Calculated properties

Calculations on In3Ir2Mg3Pt(10-10) surface (P-62m, no. 189) (19.7 Å thick film) with r2SCAN yield a density of states N(E) averaged over approximately E_F ± 0.2 eV of 0.389 states/eV per atom.
With r2SCAN, we obtain for a neutral vacant Ta site in C2N2Nb3Ta (P-6m2, no. 187) (32 atoms per supercell) an average nearest-neighbor outward relaxation at the defect site of 0.026 Å and a largest host-atom relaxation distance of 0.054 Å.
With HSE06, we obtain for an Al substitutional on Zn in AuBaSiZn2 (I4mm, no. 107) (substituted fraction x = 1/10) a substitution energy of -0.3 eV.
Calculations on LuAlSi (Cmcm) with r2SCAN+SOC yield a density of states N(E) averaged over approximately E_F ± 0.4 eV of 0.272 states/eV per atom.